Formula & Space group & Case & Theory & Remark & Result \\
\hline
monoclinic Hf₂Zr₂S₅Se₃ & #6 & S_Se× (site 3 of 3), supercell size: 24 atoms & DD-RSH-CAM & - & calculated widest gap near the Fermi level 1.300 eV; calculated gap between filled and empty levels 1.300 eV \\
triclinic InSeO₃F & #2 & (0 0 1) facet, 13.0 Å slab & DFT (r2SCAN) & - & calculated smallest direct gap 4.191 eV \\
monoclinic InAl₅SbAs₅ & #6 & - & DFT (PBEsol) & - & hole mass (harmonic mean over directions) 0.205 m_e; energy of mixing from InAl5Sb6 and InAl5As6 in the Pm structure 19.90 meV/atom \\
cubic HfMnIrRh & #216 & - & hybrid DFT (HSE06) & - & net magnetic moment 1.26 μB per atom \\
monoclinic zinc molybdate & - & Ge_Mo, 1/4 substitution & r2SCAN+rVV10 & - & calculated gap between filled and empty levels 0.683 eV \\
rhombohedral Ba₃CaNi & #166 & Zn_Ni, 1/7 substitution & hybrid DFT (HSE06) & doubtful: it includes the strain energy of another functional's geometry & substitution energy 0.02 eV \\
monoclinic ZrSn₄S₁₀ & #12 & two-dimensional (2D) nanosheet, 1 monolayer & HISS & - & calculated smallest direct gap 2.612 eV; hole mass (harmonic mean over directions) 0.384 m_e \\
monoclinic CdHg₆SeTeS₅ & #8 & - & DFT (PBEsol) & - & shear modulus (Hill average) 15.11 GPa; Young's modulus (Hill average) 41.52 GPa; highest zone-centre vibration of the computed cell 274.2 cm⁻¹; energy of mixing from CdHg6SeTe6 and CdHg6SeS6 in the Imm2 structure 6.817 meV/atom; Poisson's ratio (Hill average) 0.374; longitudinal speed of sound in a polycrystal 3.182 km/s \\